When Ti₃Ru (010) in No. 71 (d_slab = 8.9 Å) is calculated with DFT-LDA, the electronic density of states near the Fermi level (within about 0.2 eV) is 1.158 states/eV per atom.
We ran HSE12s on Cs₂TeO₂F₄ (010) in No. 12 (d_slab = 9.4 Å) and found that its EA is 2.21 eV.
When Sc₂RuCo in No. 123 is calculated with r²SCAN+rVV10, the electronic density of states near the Fermi level (within about 0.4 eV) is 0.558 states/eV per atom.
We ran r2SCAN meta-GGA on TbAgTe₂ in No. 113 (remark: not the ground state; doubtful) and found that its theoretical bandgap energy is 0.57 eV.
We ran r2SCAN meta-GGA on the (10-10) surface of Y3RhIn2Al3 in P-62m (18.5 Å film) (remark: doubtful) and found that its electronic density of states near the Fermi level (within about 0.2 eV) is 0.588 states/eV per atom.
We ran DFT-LDA on ScZr₂Zn₆ (101̄0) in No. 191 (d_slab = 6.4 Å) and found that its work function Φ is 4.53 eV.
We ran BEEF-vdW on Ti₃Co₅Al₂ in No. 123 (remark: doubtful: it includes the strain energy of another functional's geometry) and found that its ΔEf is -0.49 eV per atom.
When Sc₄NbCo₅ (110) in No. 123 (d_slab = 8.7 Å) is calculated with DFT (PBEsol), the specific surface energy is 1.85 J/m².